Simulation summary

[RPBE ΔSCF on r2SCAN+rVV10 geometries] clean NiSi(010) slab (Miller indices referred to the Pnma cell with b shortest), surface Ni atom (bonded to 5 Si, and to Ga of the adsorbate; 0.1 Å above the adsorbate-free surface's top heavy atom) beside reacted GaMe3 (split into CH3Ga (on Ni and Si) and 2 × CH3 (on Si)), surface coverage 0.89 nm⁻² (remark: its lab check passed, but had no case like this; the thin slab distorts; the surface is metastable, as it has a lower form; other products may be lower): Ni 2p3/2 BE shift from the substrate signal = -0.63 eV